Computed values

crystal; space group; case; functional; remark; result
Pt2Pd2Hg; Immm; -; HSE; -; electronic density of states near the Fermi level (within about 0.2 eV) 0.618 states/eV per atom
InSb2; P-3m1, no. 164; -; r²SCAN; -; E_f 0.01 eV atom⁻¹
Ba3Y4O9; R3, no. 146; -; r²SCAN; doubtful; mean atomic volume 17.1 Å³ per atom
Ti2SnAsTe2; P-4m2, no. 115; -; DFT-LDA; -; mean atomic volume 20.1 Å³ per atom
Co4SnSi7; P-43m, no. 215; -; GFN1-xTB (tight binding); -; θD^el 410.2 K
MoCdInF6; P312, no. 149; -; r²SCAN+rVV10; doubtful: it relaxed to a cell whose proportions differ from the given one's by over 8%; mean atomic volume 17.4 Å³ per atom
TaNbMo2; Fm-3m, no. 225; -; HSEsol+SOC; doubtful; electronic density of states near the Fermi level (within about 0.2 eV) 0.541 states/eV per atom
In2GaAl2N5; Cm, no. 8; -; GGA-PBEsol; doubtful; static dielectric constant κ 10.9
Fe2Al; I4/mcm, no. 140; -; r²SCAN+rVV10; -; E_f 0.12 eV atom⁻¹
GaAl2P2Sb; I-4m2, no. 119; -3.6% strain applied along the [001] axis; vdW-DF-cx; -; mean atomic volume 23.4 Å³ per atom
ScInAl2N4; C2/m, no. 12; biaxially strained by -1% in the (001) plane; MACE-MPA-0 (machine-learned potential); -; "elastic strain energy 2.601 meV/atom; average of the two in-plane principal stresses (tension taken as positive) -4.117 GPa"
SrMg5As4; P-3m1; -; r²SCAN; -; calculated lowest direct band-gap energy E_dir 1.820 eV
Sc2BiSe; R-3m, no. 166; -; rev-vdW-DF2; -; E_f -1.15 eV atom⁻¹
HfThCl8; I-4m2; +1% biaxial strain in the (110) plane; PET-OMat-S (machine-learned potential); -; mean atomic volume 26.2 Å³ per atom
HgZn3S2Se2; Pm; +3% uniaxial strain along [100], other dimensions held; HSE; -; lowest ω_opt(Γ) (< 0 if imaginary) 36.73 1/cm
In4P2AsSb; P3m1, no. 156; -; PET-OMat-S (machine-learned potential); -; incompressibility 47 GPa
Sn2SeS; I41/amd; -; PET-OMat-S (machine-learned potential); -; lowest ω_opt(Γ) (< 0 if imaginary) -67.19 1/cm
Mg2Co3Ga; R-3m, no. 166; -; r²SCAN; -; mean atomic volume 13.9 Å³ per atom
CdZn3SSe3; Cm, no. 8; -; PET-OMat-S (machine-learned potential); -; incompressibility 55 GPa
Ta2NbAu6Ga3; Cmmm, no. 65; -; r²SCAN; -; "electronic density of states near the Fermi level (within about 0.4 eV) 0.459 states/eV per atom; maximum zone-centre phonon frequency ω_max of the modelled cell 194.0 1/cm"
RbAlBr6; P1; -; GGA-PBEsol; doubtful; electron effective mass 1.93 m_e
RuCuAl; P4/nmm; -; SCAN; doubtful: it includes the strain energy of another functional's geometry; E_f -0.37 eV atom⁻¹
In3GaAlP5; Imm2, no. 44; -; GGA-PBEsol; doubtful; static dielectric constant κ 13.1
AgCuAl2S4; I-42m, no. 121; -; LAK; -; calculated lowest direct band-gap energy E_dir 2.177 eV